At the a collision-limit estimate on ωB97M(2)//PBE0-D3(BJ) level, the gas-phase reaction Ga(NEtMe) → Ga + NEtMe (remark: not checked against measurements) shows an upper-bound log10 k(p→∞) at 200 °C, with k in s⁻¹ of -17.4, an upper-bound log10 k(p→∞) at 300 °C, with k in s⁻¹ of -11.4 and an upper-bound log10 k(p→∞) at 400 °C, with k in s⁻¹ of -7.3.

At the a collision-limit estimate on ωB97M(2)//PBE0-D3(BJ) level, the gas-phase reaction La(NHMe)3 → La(NHMe)2 + NHMe (remark: not checked against measurements) shows an upper-bound log10 k(p→∞) at 200 °C, with k in s⁻¹ of -19.5, an upper-bound log10 k(p→∞) at 300 °C, with k in s⁻¹ of -12.7 and an upper-bound log10 k(p→∞) at 400 °C, with k in s⁻¹ of -7.9.

According to a collision-limit estimate on PBE0-D3(BJ), the gas-phase reaction BCpCl2 → BCl2 + Cp (remark: not checked against measurements) has an upper-bound log10 k(p→∞) at 200 °C, with k in s⁻¹ of -18.8, an upper-bound log10 k(p→∞) at 300 °C, with k in s⁻¹ of -12.1 and an upper-bound log10 k(p→∞) at 400 °C, with k in s⁻¹ of -7.5.

According to a collision-limit estimate on ωB97M-V//PBE0-D3(BJ), the gas-phase reaction SiH2Cl2 → SiH2Cl + Cl (remark: not checked against measurements) has an upper-bound log10 k(p→∞) at 200 °C, with k in s⁻¹ of -34.3, an upper-bound log10 k(p→∞) at 300 °C, with k in s⁻¹ of -25.4 and an upper-bound log10 k(p→∞) at 400 °C, with k in s⁻¹ of -19.0.

At the a collision-limit estimate on ωB97M(2)//PBE0-D3(BJ) level, the gas-phase reaction Y(mmp)3 → Y(mmp)2 + mmp (mmp: 1-methoxy-2-methyl-2-propoxo) (remark: not checked against measurements; the functionals disagree widely) shows an upper-bound log10 k(p→∞) at 200 °C, with k in s⁻¹ of -39.2, an upper-bound log10 k(p→∞) at 300 °C, with k in s⁻¹ of -28.6 and an upper-bound log10 k(p→∞) at 400 °C, with k in s⁻¹ of -21.2.

At the a collision-limit estimate on CCSD(T)//PBE0-D3(BJ) level, the gas-phase reaction Pd(CO)4 → Pd(CO)3 + CO (remark: not checked against measurements; at the collision or kT/h limit) shows an upper-bound log10 k(p→∞) at 200 °C, with k in s⁻¹ of 13.0 and an upper-bound log10 k(p→∞) at 300 °C, with k in s⁻¹ of 13.1.

At the a collision-limit estimate on CCSD(T)//PBE0-D3(BJ) level, the gas-phase reaction RuH2(CO)4 → RuH(CO)4 + H (remark: not checked against measurements) shows an upper-bound log10 k(p→∞) at 200 °C, with k in s⁻¹ of -17.4, an upper-bound log10 k(p→∞) at 300 °C, with k in s⁻¹ of -11.3 and an upper-bound log10 k(p→∞) at 400 °C, with k in s⁻¹ of -7.1.

At the a collision-limit estimate on CCSD(T)//PBE0-D3(BJ) level, the gas-phase reaction RhCp(vtms)(CO) → RhCp(CO) + SiMe3(vinyl) (vtms: vinyltrimethylsilane) (remark: not checked against measurements; a ground state's spin is unsure) shows an upper-bound log10 k(p→∞) at 200 °C, with k in s⁻¹ of -3.3, an upper-bound log10 k(p→∞) at 300 °C, with k in s⁻¹ of 0.9 and an upper-bound log10 k(p→∞) at 400 °C, with k in s⁻¹ of 3.8.

According to a collision-limit estimate on r2SCAN-D4//PBE0-D3(BJ), the gas-phase reaction SbMe2(NiPr2) → SbMe2 + NiPr2 (remark: not checked against measurements) has an upper-bound log10 k(p→∞) at 200 °C, with k in s⁻¹ of -0.9, an upper-bound log10 k(p→∞) at 300 °C, with k in s⁻¹ of 2.7 and an upper-bound log10 k(p→∞) at 400 °C, with k in s⁻¹ of 5.2.

According to a collision-limit estimate on CCSD(T)//PBE0-D3(BJ), the gas-phase reaction Mo(CF3)F5 → MoF5 + CF3 (remark: not checked against measurements) has an upper-bound log10 k(p→∞) at 200 °C, with k in s⁻¹ of 10.3, an upper-bound log10 k(p→∞) at 300 °C, with k in s⁻¹ of 12.0 and an upper-bound log10 k(p→∞) at 400 °C, with k in s⁻¹ of 13.1.

According to a collision-limit estimate on PBE0-D3(BJ), the gas-phase reaction BF2Cl → BF2 + Cl (remark: not checked against measurements) has an upper-bound log10 k(p→∞) at 200 °C, with k in s⁻¹ of -38.5, an upper-bound log10 k(p→∞) at 300 °C, with k in s⁻¹ of -28.8 and an upper-bound log10 k(p→∞) at 400 °C, with k in s⁻¹ of -22.0.

At the a collision-limit estimate on CCSD(T)//PBE0-D3(BJ) level, the gas-phase reaction Hf(NMe2)3(SH) → Hf(NMe2)3 + SH (remark: not checked against measurements) shows an upper-bound log10 k(p→∞) at 200 °C, with k in s⁻¹ of -29.1, an upper-bound log10 k(p→∞) at 300 °C, with k in s⁻¹ of -20.9 and an upper-bound log10 k(p→∞) at 400 °C, with k in s⁻¹ of -15.3.

According to a collision-limit estimate on PBE0-D3(BJ), the gas-phase reaction Sc(OH)3 → Sc(OH)2 + OH (remark: not checked against measurements) has an upper-bound log10 k(p→∞) at 200 °C, with k in s⁻¹ of -39.0, an upper-bound log10 k(p→∞) at 300 °C, with k in s⁻¹ of -29.2 and an upper-bound log10 k(p→∞) at 400 °C, with k in s⁻¹ of -22.3.

According to a collision-limit estimate on PBE0-D3(BJ), the gas-phase reaction Ge(acac)2 → Ge(acac) + acac (acac: acetylacetonato) (remark: not checked against measurements) has an upper-bound log10 k(p→∞) at 200 °C, with k in s⁻¹ of -16.1, an upper-bound log10 k(p→∞) at 300 °C, with k in s⁻¹ of -9.7 and an upper-bound log10 k(p→∞) at 400 °C, with k in s⁻¹ of -5.2.

According to a collision-limit estimate on ωB97M(2)//PBE0-D3(BJ), the gas-phase reaction WF(OH)5 → WF(OH)4 + OH (remark: not checked against measurements) has an upper-bound log10 k(p→∞) at 200 °C, with k in s⁻¹ of -19.7, an upper-bound log10 k(p→∞) at 300 °C, with k in s⁻¹ of -13.2 and an upper-bound log10 k(p→∞) at 400 °C, with k in s⁻¹ of -8.6.

According to a collision-limit estimate on ωB97M-V//PBE0-D3(BJ), the gas-phase reaction MoF5(SMe) → MoF5 + SMe (remark: not checked against measurements; unsure, as CCSD(T) disagrees) has an upper-bound log10 k(p→∞) at 200 °C, with k in s⁻¹ of 7.7, an upper-bound log10 k(p→∞) at 300 °C, with k in s⁻¹ of 9.7 and an upper-bound log10 k(p→∞) at 400 °C, with k in s⁻¹ of 11.1.

At the a collision-limit estimate on ωB97M(2)//PBE0-D3(BJ) level, the gas-phase reaction GaCl(NH2)2 → Ga(NH2)2 + Cl (remark: not checked against measurements) shows an upper-bound log10 k(p→∞) at 200 °C, with k in s⁻¹ of -32.5, an upper-bound log10 k(p→∞) at 300 °C, with k in s⁻¹ of -23.9 and an upper-bound log10 k(p→∞) at 400 °C, with k in s⁻¹ of -17.9.

At the a collision-limit estimate on ωB97M(2)//PBE0-D3(BJ) level, the gas-phase reaction ScCp2(OtBu) → ScCp2 + OtBu (remark: not checked against measurements) shows an upper-bound log10 k(p→∞) at 200 °C, with k in s⁻¹ of -30.9, an upper-bound log10 k(p→∞) at 300 °C, with k in s⁻¹ of -22.0 and an upper-bound log10 k(p→∞) at 400 °C, with k in s⁻¹ of -15.8.

At the a collision-limit estimate on ωB97M(2)//PBE0-D3(BJ) level, the gas-phase reaction InMe2(hfac) → InMe2 + hfac (hfac: hexafluoroacetylacetonato) (remark: not checked against measurements) shows an upper-bound log10 k(p→∞) at 200 °C, with k in s⁻¹ of -27.7, an upper-bound log10 k(p→∞) at 300 °C, with k in s⁻¹ of -19.3 and an upper-bound log10 k(p→∞) at 400 °C, with k in s⁻¹ of -13.4.

According to a collision-limit estimate on CCSD(T)//PBE0-D3(BJ), the gas-phase reaction BEt3 → BEt2 + Et (remark: not checked against measurements) has an upper-bound log10 k(p→∞) at 200 °C, with k in s⁻¹ of -24.9, an upper-bound log10 k(p→∞) at 300 °C, with k in s⁻¹ of -16.9 and an upper-bound log10 k(p→∞) at 400 °C, with k in s⁻¹ of -11.3.

According to a collision-limit estimate on ωB97M-V//PBE0-D3(BJ), the gas-phase reaction Si(NMe2)3 → Si(NMe2)2 + NMe2 (remark: not checked against measurements) has an upper-bound log10 k(p→∞) at 200 °C, with k in s⁻¹ of -1.6, an upper-bound log10 k(p→∞) at 300 °C, with k in s⁻¹ of 1.9 and an upper-bound log10 k(p→∞) at 400 °C, with k in s⁻¹ of 4.4.

At the a collision-limit estimate on r2SCAN-D4//PBE0-D3(BJ) level, the gas-phase reaction ScCp2Br → ScCp2 + Br (remark: not checked against measurements) shows an upper-bound log10 k(p→∞) at 200 °C, with k in s⁻¹ of -30.2, an upper-bound log10 k(p→∞) at 300 °C, with k in s⁻¹ of -22.0 and an upper-bound log10 k(p→∞) at 400 °C, with k in s⁻¹ of -16.2.

At the a collision-limit estimate on r2SCAN-D4//PBE0-D3(BJ) level, the gas-phase reaction AlMe2(NMe2) → AlMe2 + NMe2 (remark: not checked against measurements) shows an upper-bound log10 k(p→∞) at 200 °C, with k in s⁻¹ of -21.1, an upper-bound log10 k(p→∞) at 300 °C, with k in s⁻¹ of -14.0 and an upper-bound log10 k(p→∞) at 400 °C, with k in s⁻¹ of -9.1.

According to a collision-limit estimate on ωB97M-V//PBE0-D3(BJ), the gas-phase reaction HfCl3I → HfCl3 + I (remark: not checked against measurements) has an upper-bound log10 k(p→∞) at 200 °C, with k in s⁻¹ of -20.8, an upper-bound log10 k(p→∞) at 300 °C, with k in s⁻¹ of -14.3 and an upper-bound log10 k(p→∞) at 400 °C, with k in s⁻¹ of -9.8.